## a-SiC:H with 42 at.% H (modeled as Si40C44H60), reaction Si-CH3 + HCl → Si-Cl + CH4 of one molecule with one Si-CH3 bond, at one 1.88 Å bond picked for a low transition state and as typical, with the attacked Si bonded to 4 C, and the leaving C to 3 H and 1 Si at angles of 106°, 108° and 120° to the bond, with the molecule beside it, before it reacts
r2SCAN+rVV10 results
remark: the glass is a bond-switching model
atoms-in-molecules (AIM) charge on the Si undergoing attack: 2.78 e
Bader charge on the leaving C atom: -0.76 e
Bader charge of the molecule-derived Cl: -0.33 e
q_Bader(transferred H): 0.31 e

## organosilicate glass (SiCOH) in porous form (methyl:Si = 2:3, cell formula Si27C18O45H54), reaction Si-O + HBr → Si-Br + H-O of one molecule with one Si-O bond, at one 1.63 Å bond picked for a low product, with the attacked Si bonded to 3 O and 1 C, and the leaving O to 2 Si at an angle of 151° to the bond, before the molecule comes
r2SCAN+rVV10 results
remark: the glass is a bond-switching model
atoms-in-molecules (AIM) charge on the Si undergoing attack: 3.16 e
Bader charge on the leaving O atom: -1.65 e